[LAK on r²SCAN geometries] amorphous InGaZnO4, H atom (neighbours Ga at 1.75 Å (which has 4 O), In at 2.00 Å (4 O); nearest O at 2.41 and 2.52 Å) at interstitial H (charge -1; as H on metal; nearest metals Ga at 1.8 Å, In at 2.0 Å, Zn at 2.3 Å, Ga at 2.9 Å and In at 3.2 Å) (remark: such values missed their lab check, which had only other elements; a learned potential made the glass; usually not the lowest form at this charge; includes a lasting rearrangement of the glass): ²H QCC (C_Q) = 0.053 MHz, electric field gradient asymmetry parameter = 0.14